Simulation summary

- α-Al2O3 [R-3c], F on O's site next to a vacancy of Al, charge 0, spin 1, about C1 symmetry, nucleus: Al with 6 O at 1.84 to 2.00 Å, 1.87 Å from the atom with the most spin: PBEsol on HSE06 geometries quadrupole coupling eQVzz/h of ²⁷Al -1.94 MHz, net spin on the atom (in its Voronoi cell) -0.003 electrons
- wurtzite aluminium nitride, antisite Al on the N sublattice, charge +3, spin 1/2, about C1 symmetry, nucleus: Al with 3 N at 1.83 to 1.87 Å and 1 Al at 2.54 Å, 2.54 Å from the atom with the most spin: DD-PBE0 on HSE06 geometries (remark: this charge is never the stable one) quadrupole coupling eQVzz/h of ²⁷Al 14.4 MHz, net spin on the atom (in its Voronoi cell) 0.104 electrons